Formula  Symmetry  System  Method  Formation enthalpy [eV]
Be3Ga2Hf3O12  Ia-3d  neutral O vacancy, O-rich  r²SCAN  6.07
Ra3SnSi3Se  Cm  neutral Se vacancy, Se-rich  r2SCAN+rVV10  4.63
Al4N5Y  P6_3mc  V_N^0 defect, N-rich  r²SCAN  3.60
PdTa2O7  C2/c  neutral O vacancy, O-rich  r²SCAN  1.79